Calculated properties

1. gaseous MoS3, name: molybdenum trisulfide: binary-encounter-Bethe (BEB) theory on Hartree-Fock orbitals with an ωB97M-V threshold (remark: not checked against measurements; Hartree-Fock's electronic state may differ from DFT's) total EI cross section (70 eV) 15.4 Å², total EI cross section (100 eV) 14.5 Å², total EI cross section (200 eV) 10.9 Å², total EI cross section (500 eV) 6.19 Å², total EI cross section (1000 eV) 3.70 Å²
2. gas-phase dissociative ionization e⁻ + SiI(NMe2)2 → Si(NMe2)2 + I⁺ + 2 e⁻: PBE0-D3(BJ)//ωB97X-D3(BJ) (remark: not checked against measurements) 0 K thermochemical threshold energy 12.09 eV
3. pristine W(110) compared with an amorphous Si₃N₄ surface carrying 4.3 NH₂ and 4.3 NH groups per nm², initial uptake of methoxo(methyl)bis(methylcyclopentadienyl)hafnium after the inhibitor butanal (100 Pa; a layer with a one-molecule gap in each cell wherever it stays), under 10 Pa of precursor: transition-state theory on r2SCAN+rVV10 (no better than guessing on published processes) (remark: this method missed its lab check on sticking probabilities; first steps on ideal surfaces, not a film's selectivity; one patch of a glass that a learned potential made; the slab has a lower form; this approach missed its lab check on selectivity; uptake on W(110) may be too high) log10 of the ratio of the uptake rate on W(110) to that on Si₃N₄ at 150 °C 1.4, log10 of the ratio of the uptake rate on W(110) to that on Si₃N₄ at 250 °C 1.3, log10 of the ratio of the uptake rate on W(110) to that on Si₃N₄ at 350 °C 1.3
4. gas-phase dissociative ionization e⁻ + Zr(NMe2)2(OH) → Zr(NMe2)2⁺ + OH + 2 e⁻: B2GP-PLYP-D3(BJ)//ωB97X-D3(BJ) (remark: not checked against measurements) 0 K thermochemical threshold energy 11.01 eV